{"compound": "CaWO4", "space_group": "I41/a", "system": "(001) surface, 8.6 Å film", "method": "SCAN", "IP [eV]": 7.99}
{"compound": "tantalum(V) oxide(100)", "space_group": "Pmmn", "system": "5.8 Å film", "method": "DFT-PBE", "IP [eV]": 6.07}
{"compound": "alpha-stannous oxide", "system": "free-standing 2D crystal, 1 layer", "lab value": "SnO (P4/nmm): ionisation energy = 4.65 eV (film, p-type, measured in air, photoelectron spectroscopy in air)", "method": "DFT (LDA)", "IP [eV]": 5.68}
{"compound": "gallium(III) antimonide", "system": "(10-10)-oriented slab, about 11 Å thick", "method": "PBEsol+D3(BJ)", "IP [eV]": 4.39}
{"compound": "Ti2S3Se", "space_group": "Cm", "system": "sheet, 3 layers", "method": "PBE+rVV10L", "remark": "doubtful", "IP [eV]": 6.02}
{"compound": "BaTe", "system": "(110) film, about 10 Å thick, with Pb for the outermost Ba", "method": "PW91", "IP [eV]": 5.31}
{"compound": "chalcostibite copper antimony disulphide(100)", "space_group": "Pnma", "system": "9.0 Å film", "lab value": "CuSbS2 (Pnma): ionisation energy = 4.98 eV (thermally treated, after in vacuo surface cleaning, residual Na and oxide, XPS)", "method": "r2SCAN+rVV10", "IP [eV]": 5.14}
{"compound": "Mg3SeTe2", "space_group": "P63mc", "system": "(10-10) surface, 7.8 Å film", "method": "HSE06@PBE", "IP [eV]": 6.21}